{"formula": "Ta2NbMo2S10", "sg": "P1", "case": "I substituting for S (site 5 of 10), 1 in 20", "xc": "optB86b-vdW", "density of electronic states g(E) within roughly 0.4 eV on either side of the Fermi level [states/eV per atom]": 0.402}
{"formula": "CoIrRu₂", "sg": "P6̄m2, #187", "xc": "LDA", "density of electronic states g(E) within roughly 0.4 eV on either side of the Fermi level [states/eV per atom]": 1.114, "spin polarization around the Fermi energy [%]": 0.61, "maximum local spin moment [μB]": 0.787}